Calculated properties

amorphous MoO3 with 4.1 OH per nm² (a model of molybdenum's native oxide) versus amorphous SiO2 with 4.1 OH per nm², initial uptake of tetrakis(dimethylamido)molybdenum with no inhibitor, precursor at 10 Pa by transition-state theory on r²SCAN+rVV10 (no better than guessing on published processes) (remark: this method missed its lab check on sticking probabilities; first steps on ideal surfaces, not a film's selectivity; one patch of a glass that a learned potential made; the slab has a lower form; this approach missed its lab check on selectivity; uptake on SiO2 may be too high; uptake on oxidised Mo may be too high) → log₁₀ of the uptake-rate ratio of oxidized Mo to SiO₂ at 150 °C 0.0, log₁₀ of the uptake-rate ratio of oxidized Mo to SiO₂ at 250 °C 0.0, log₁₀ of the uptake-rate ratio of oxidized Mo to SiO₂ at 350 °C 0.0